orthorhombic tridymite (O2Si) in C2221, No. 20 (+0.75% uniaxial strain along [100]) was studied in GGA-PBE, where its distance from silicon to the furthest atom in its first coordination sphere equals 1.637 Å and its average lateral strain equals 0.105 %.

Within r²SCAN, orthorhombic N2SiZn in Pna21, No. 33 (+1% biaxial strain in the (001) plane) is found to have a distance from silicon to the furthest atom in its first coordination sphere of 1.760 Å and an ε⊥ (normal to the (001) plane) of -0.441 %.

Within GGA-PBE, O4SiSn in Pmn21, No. 31 is found to have a distance from silicon to the furthest atom in its first coordination sphere of 1.921 Å.

Within GGA-PBEsol, CoNi2Si6 in Immm, No. 71 (+0.75% biaxial strain in the (001) plane) is found to have a distance from silicon to the furthest atom in its first coordination sphere of 2.331 Å and an ε⊥ (normal to the (001) plane) of -0.525 %.

Within GGA-PBE, Co4HfSi4Zr in C2/m, No. 12 (-0.75% uniaxial strain along [001]) is found to have a distance from silicon to the furthest atom in its first coordination sphere of 2.344 Å and an average lateral strain of 0.215 %.

Within GGA-PBE, ZrTaSiGe in Pmmm (at 12 GPa) is found to have a distance from silicon to the furthest atom in its first coordination sphere of 2.653 Å and a relative volume change of -7.363 %.

Within GGA-PBEsol, O6Si2Sn in C2, No. 5 (-2.25% biaxial strain in the (001) plane) is found to have a distance from silicon to the furthest atom in its first coordination sphere of 1.639 Å and an ε⊥ (normal to the (001) plane) of 0.927 %.

Within r²SCAN, C2SiW in Cm, No. 8 (-1.6% biaxial strain in the (001) plane) is found to have a distance from silicon to the furthest atom in its first coordination sphere of 1.935 Å and an ε⊥ (normal to the (001) plane) of 0.905 %.

CoIr2NiSi4 in Pm (-1.5% biaxial strain in the (001) plane) was studied in GGA-PBE, where its distance from silicon to the furthest atom in its first coordination sphere equals 2.724 Å and its ε⊥ (normal to the (001) plane) equals 1.369 %.

O4SiTi in Pnc2, No. 30 (-2% biaxial strain in the (001) plane) was studied in GGA-PBE, where its distance from silicon to the furthest atom in its first coordination sphere equals 1.910 Å and its ε⊥ (normal to the (001) plane) equals 1.791 %.

Ge5Si3Sn2 in Imm2, No. 44 (+3% uniaxial strain along [010]) was studied in r²SCAN, where its distance from silicon to the furthest atom in its first coordination sphere equals 2.446 Å and its average lateral strain equals -0.594 %.

Within GGA-PBE, CoNiSi2 in Pmc21 (+3% biaxial strain in the (010) plane) is found to have a distance from silicon to the furthest atom in its first coordination sphere of 2.695 Å and an ε⊥ (normal to the (010) plane) of -2.539 %.